Simulation summary

Within r2SCAN+rVV10, the reaction PH3(g) → PH2* + H* (dissociative adsorption; PH2 goes to the Al atom and H to the N atom) at two bonded surface atoms (bare Al and bare N) on bare AlN(10-10) (1.23 nm² cell) is found to have a length of the new phosphorus–aluminum bond in the reaction product of 2.44 Å and a length of the new hydrogen–nitrogen bond in the reaction product of 1.02 Å.
A Hg dopant on a Ti site (HgTi) in antiferrodistortive strontium titanate (net spin 0 μB at charge 0 and 1 μB at charge -1, in a metastable form at charge 0) was studied in HISS (remark: one charge is never the lowest (negative U); depends on the cell's size; may include a distortion of the host itself; such barriers missed their lab check, and real ones can be far lower), where its classical barrier for electron capture at charge state 0 (configuration-coordinate diagram) equals 0.27 eV, its activation barrier for capture of an electron at charge 0, Marcus model equals 0.34 eV, its hole capture barrier E_b (classical, CCD, initial charge state q = -1) equals 0.01 eV and its Marcus barrier for hole capture in charge state -1 equals 0.00 eV.
An O atom (bonded to 2 In, 1 Ga and 1 Zn at 1.84 to 2.52 Å) in amorphous In-Ga-Zn-O (In:Ga:Zn = 4:1:1) (defect-free, quenched sample 5) was studied in LAK on r2SCAN geometries (remark: such values missed their lab check; a learned potential made the glass), where its C_Q (e²qQ/h) of ¹⁷O equals -3.04 MHz.
5-layer MoSe2 in AbA CaC BcB CaC AbA stacking (sites lettered from the bottom, anions in capitals) was studied in LDA (remark: not checked against measurements), where its in-plane lattice parameter a constrained to the monolayer value equals 3.244 Å, its change in electrostatic potential from the bottom vacuum to the top vacuum equals 0.0 mV and its 2D electric polarization along the upward surface normal equals 0.000 pC/m.
H_O in a-SnZnO (Sn:Zn = 1:1) (charge +1, with H bonded to Sn at 1.88 Å, Sn at 1.90 Å, and 2.28 Å from the nearest O) was studied in r2SCAN (remark: a learned potential made the glass; this method's wavenumbers just missed their lab check), where its maximum harmonic vibrational wavenumber of H equals 1526 cm^-1 and its Bader charge of H equals -0.42 e.
An H atom (neighbours Zn at 1.58 Å (which has 3 O), Ga at 1.79 Å (4 O); nearest O at 2.39 and 2.56 Å) at an O vacancy with one H 3.1 Å away (charge 0; as H on metal; the missing O was bonded to 1 In, 1 Ga and 2 Zn; the metals nearest to the vacant site are Zn at 1.9 Å, In at 2.2 Å, In at 2.4 Å, Ga at 2.7 Å and Ga at 3.4 Å) in amorphous In-Ga-Zn-O (In:Ga:Zn = 4:2:3) was studied in LAK on r2SCAN geometries (remark: not checked against measurements; a learned potential made the glass; it may ionize in a larger cell; this form is never the stable one in HSE06), where its ¹H isotropic hyperfine coupling constant equals 19.5 MHz, its ¹H hyperfine coupling tensor principal component (smallest in magnitude) equals 18.1 MHz, its middle eigenvalue of the ¹H hyperfine matrix (ordered by magnitude) equals 18.3 MHz and its principal value of A(¹H) with the largest magnitude equals 22.0 MHz.
Within r2SCAN+rVV10, the band of the Si-O stretch of OH bonded to Si (mixed with the bend of OH bonded to Si; motion of the slab's own bonds; 5 modes per cell) at the reacting site before the step O-SiMe3* + SiCl4 → O-SiCl3* + SiMe3Cl (earlier: SiMe3(NMe2) binds at O-H and loses NMe2 as HNMe2) on (101) surface of α-cristobalite SiO2 with 4.9 Q³ silanols/nm² (1.6 nm² cell) (remark: such values missed their lab check in r2SCAN+rVV10) is found to have a harmonic vibrational frequency of the band's lowest mode of 894 cm^-1 and a maximum harmonic wavenumber among the band's modes of 976 cm^-1.
An In atom (bonded to 5 O; to 4 O without the defect; 3.93 Å from the defect) at interstitial H (charge -1; as H on metal; nearest metals In at 1.8 Å, In at 2.0 Å, Ga at 3.1 Å, Ga at 3.5 Å and Ga at 3.7 Å) in amorphous indium gallium oxide with an atomic In:Ga ratio of 1:1 was studied in LAK on r2SCAN geometries (remark: such values missed their lab check, which had only other elements; a learned potential made the glass; usually not the lowest form at this charge), where its C_Q (e²qQ/h) of ¹¹⁵In equals -225 MHz.